Calculated properties

* Sc3HfN4 (Cmmm), wavelength: 633, thickness: 10: r2SCAN meta-GGA least plasma energy over polarisations 5.05 eV, ratio of the second-greatest to the greatest of the three principal plasma energies 1, width of the clear window above the lowest plasmon 0.86 eV, reflectance at 633 nm 1 %, plasmonic quality −ε1/ε2 at 633 nm 0.00, lightness L* 34